DFT results

We ran HISS + transition-state theory with r2SCAN prefactors on interstitial H2 in a-InGaZnO4 (cooling rate 3 K/ps) (averaged over sites lining the voids) (remark: a learned potential made the glass; not checked against measurements) and found that its log₁₀(k/s⁻¹), H2 to M–H + hydroxyl via the lowest barrier, charge state 0, 100 °C is 3.8, its log₁₀(k/s⁻¹), H2 to M–H + hydroxyl via the lowest barrier, charge state 0, 250 °C is 6.2 and its log₁₀(k/s⁻¹), H2 to M–H + hydroxyl via the lowest barrier, charge state 0, 400 °C is 7.5.